Computed values

compound; symmetry; case; theory; remark; result
NaPSn; P63mc, #186; -; rev-vdW-DF2; -; "min. optical phonon freq. at Γ (imag. as negative) 38.76 1/cm; average lattice thermal conductivity at 300 K 3.043 W m-1 K-1; κL (⊥ c, 300 K) 3.854 W m-1 K-1; c-axis lattice thermal conductivity at 300 K 1.420 W m-1 K-1; directionally averaged lattice thermal conductivity at 300 K without isotope scattering 3.134 W m-1 K-1"
NiCuIn4; P4/mmm; -; r2SCAN; -; min. optical phonon freq. at Γ (imag. as negative) 73.42 1/cm
AlAs2Ga2P; I-4m2, #119; ε_biax = +1.6% in the (001) plane; PBEsol; -; "min. optical phonon freq. at Γ (imag. as negative) 79.92 1/cm; average lattice thermal conductivity at 300 K 34.53 W m-1 K-1; κL (⊥ c, 300 K) 39.05 W m-1 K-1; directionally averaged lattice thermal conductivity at 300 K without isotope scattering 35.30 W m-1 K-1"
Ge3PbSi8; P3m1, #156; -; PET-OMAD-S (machine-learned potential); "metallic, and in good metals electrons carry most of the heat; the lattice part leaves out scattering by electrons, so may be too high"; "min. optical phonon freq. at Γ (imag. as negative) 32.33 1/cm; average lattice thermal conductivity at 300 K 15.80 W m-1 K-1; κL (⊥ c, 300 K) 20.94 W m-1 K-1; c-axis lattice thermal conductivity at 300 K 5.524 W m-1 K-1; directionally averaged lattice thermal conductivity at 300 K without isotope scattering 17.46 W m-1 K-1"
Sc2Se2Te; R-3m, #166; -; LDA; -; min. optical phonon freq. at Γ (imag. as negative) 65.80 1/cm
PbSbTi2Zr2; I4mm, #107; -; MACE-MPA-0 (machine-learned potential); -; min. optical phonon freq. at Γ (imag. as negative) 71.01 1/cm
zirconium monosulfide; P-62m, #189; -; SevenNet-0 (machine-learned potential); -; min. optical phonon freq. at Γ (imag. as negative) -86.51 1/cm
SSc3Se2; Immm, #71; [001] axis strained uniaxially by +2%; SevenNet-0 (machine-learned potential); -; min. optical phonon freq. at Γ (imag. as negative) 75.27 1/cm
MoSi2Ti3; Fmm2, #42; [010] axis strained uniaxially by +2%; HSE06; -; min. optical phonon freq. at Γ (imag. as negative) 166.9 1/cm
CF2N2Sr2; P-3m1, #164; -; r2SCAN; -; "min. optical phonon freq. at Γ (imag. as negative) 69.77 1/cm; average ε∞ 2.545; mean long-wavelength refractive index 1.595; signed birefringence (nε − nω) 0.180"
Nb3Te2; I4/mmm, #139; ε_biax = +1% in the (001) plane; rVV10; -; min. optical phonon freq. at Γ (imag. as negative) 48.63 1/cm
G-phase Al12Mn; -; -; SevenNet-l3i5 (machine-learned potential); -; min. optical phonon freq. at Γ (imag. as negative) 142.4 1/cm
Fr2AgGaF6; Fm-3m; +0.75% biaxial strain in the (111) plane; HSE03; -; min. optical phonon freq. at Γ (imag. as negative) 55.46 1/cm
Ba2PdRh; R3m, #160; [1-100] axis strained uniaxially by +2.25%; r2SCAN; -; min. optical phonon freq. at Γ (imag. as negative) 47.26 1/cm
Os2N; P63/mmc; -; PET-OMat-S (machine-learned potential); -; min. optical phonon freq. at Γ (imag. as negative) -34.87 1/cm
CoO2Sn; P63/mmc, #194; lattice fixed to that of CrSnO2; HSE06; -; min. optical phonon freq. at Γ (imag. as negative) 45.60 1/cm